We ran DFT-PBEsol on CsGeSbBr6 (P312) (remark: doubtful) and found that its hole conductivity effective mass (directional harmonic mean) is 4.954 m_e. We ran DFT-PBEsol on a (1 0 1) slab of Sc₅PdGa₄ (P4/mmm) (film thickness 13.0 Å) and found that its average DOS within approximately ±0.2 eV of the Fermi level is 0.665 states/eV per atom. We ran DFT (LDA) on a neutral Sb vacancy (site 1 of 4) in In2Al5Sb7 (Imm2) (28-atom cell, from the pure elements) (remark: doubtful: it includes the strain energy of another functional's geometry) and found that its ΔE_f is 2.8 eV. When a (1 0 0) slab of InRhO₃ perovskite (film thickness 8.1 Å) is calculated with HISS, the conduction band minimum below the vacuum level is 4.1 eV.